Q: What does transition-state theory on r2SCAN+rVV10 give for the reaction Si2H6 → SiH2(SiH3)* + H* on OH-terminated amorphous HfO2 (6.7 OH nm⁻²) (1.19 nm² cell, gas at 10 Pa) (remark: this method missed its lab check on sticking probabilities; a lower path may exist; one patch of a glass that a learned potential made; other bonds change too; the saddle may be that of another motion; with estimated vibrations)?
A: The base-10 logarithm of the Arrhenius A factor for reaction from the adsorbed precursor state in s⁻¹ at 250 °C is 10.7 and the log10[k(250 °C)/s⁻¹] for the adsorbed precursor state reacting is 2.9.

Task: estimate the r2SCAN+rVV10 result for tetrakis(dimethylamido)hafnium adsorbed on a full inhibitor layer of diethyl disulfide (bound by Et2S2 → 2 C2H5S*; 2.5 per nm²), less one molecule per cell, on bare Ru(0001) (1.57 nm² cell) (remark: not checked against measurements).
Answer: adsorption energy of the intact molecule, negative when bound -1.42 eV

Task: estimate the transition-state theory on rev-vdW-DF2//r2SCAN+rVV10 result for the reaction SiMe2(tBu)(NMe2) → SiMe2(tBu)* + NMe2* (SiMe2(tBu)(NMe2) = (tert-butyl)(dimethylamino)dimethylsilane) on clean (110) surface of tungsten (1.13 nm² cell, gas at 10 Pa) (remark: this method missed its lab check on sticking probabilities; with estimated vibrations).
Answer: log10[k(250 °C)/s⁻¹] for the adsorbed precursor state reacting 4.9

Task: estimate the transition-state theory on rev-vdW-DF2//r2SCAN+rVV10 result for the reaction Mn(EtCp)2 → Mn(EtCp)* + EtCp* (Mn(EtCp)2 = bis(ethylcyclopentadienyl)manganese) on clean TiN(100) surface (1.16 nm² cell, gas at 10 Pa) (remark: this method missed its lab check on sticking probabilities; a higher saddle may lie on the way; a lower path may exist; a structure isn't fully relaxed; crowded by its periodic images; the adsorbed molecule has a nearly broken bond; the gas's spin state is unsure).
Answer: log10 of the forward rate per site in s⁻¹ at 250 °C, ignoring the reverse reaction 4.2

Q: What does optB88-vdW//r2SCAN+rVV10 give for an inhibitor layer of trimethoxy(phenyl)silane (bound by SiPh(OMe)3 + H* → SiC8H11O2* + CH4O) on OH-terminated amorphous Al2O3 (7.2 OH nm⁻²) (1.11 nm² cell) (remark: r2SCAN+rVV10 missed its lab check on layers' densities and losses; one patch of a glass that a learned potential made; sensitive to the site; the full layer is bonded otherwise than a lone molecule; the slab has a lower form)?
A: The θ_sat, until sites run out or further molecules gain over 0.7 eV less than the first is 1.8 molecules per nm².

Task: estimate the transition-state theory on HSE06-D3(BJ)//r2SCAN+rVV10 result for the reaction Ru(PhEt)(Et-chd) → Ru(PhEt)* + Et-chd (Ru(PhEt)(Et-chd) = (1-ethyl-1,4-cyclohexadiene)(ethylbenzene)ruthenium) on amorphous SiO2 with 4.1 Si-CH3 per nm² (1.45 nm² cell, gas at 10 Pa) (remark: r2SCAN+rVV10 missed its lab check on sticking probabilities; a lower path may exist; an upper limit; from a constrained structure, not a true saddle; may include the release of crowding strain; one patch of a glass that a learned potential made; the slab may have a lower form; with estimated vibrations).
Answer: log10 of the site-normalised net rate (s⁻¹) at 150 °C, parallel reactions not considered -28.3, log10 of the site-normalised net rate (s⁻¹) at 250 °C, parallel reactions not considered -23.6, log10 of the site-normalised net rate (s⁻¹) at 350 °C, parallel reactions not considered -20.5 and log10 of the site-normalised net rate (s⁻¹) at 450 °C, parallel reactions not considered -18.1

Task: estimate the optB88-vdW//r2SCAN+rVV10 result for the reaction Ru(tmm)(CO)3 → Ru(tmm)(CO)2* + CO* (Ru(tmm)(CO)3 = tricarbonyl(trimethylenemethane)ruthenium) at a full inhibitor layer of thiophene (bound by thiophene → C4H3S* + ½ H2; 4.7 per nm²), less one molecule per cell, on bare Cu(111) (1.48 nm² cell) (remark: not checked against measurements; from a constrained structure, not a true saddle; the inhibitors move aside, over an unknown barrier).
Answer: apparent activation energy relative to the separated reactants 1.58 eV, activation barrier relative to the adsorbed state 2.46 eV and increase in TS energy caused by the inhibitor, relative to the uninhibited surface, each at its best site 1.62 eV

Q: What does HSE06-D3(BJ)//r2SCAN+rVV10 give for the reaction Ru(EtCp)2 → Ru(EtCp)* + EtCp* (with further changes of bonds; Ru(EtCp)2 = bis(ethylcyclopentadienyl)ruthenium) on Ge(100)-(2×1):H with one H per dimer atom (1.28 nm² cell) (remark: r2SCAN+rVV10 missed its lab check on barriers; a lower path may exist; other bonds change too)?
A: The activation barrier relative to the adsorbed state is 3.41 eV and the apparent activation energy relative to the separated reactants is 2.56 eV.